Computed values

Within GGA-PBEsol, the (010) surface of Ta3WMo in C2/m (4.5 Å film) is found to have an electron work function of 4.7 eV. the tetragonal WRhPt(110) surface in I4mm, no. 107 (t_film = 11.7 Å) was studied in GGA-PBEsol, where its electron work function equals 5.0 eV.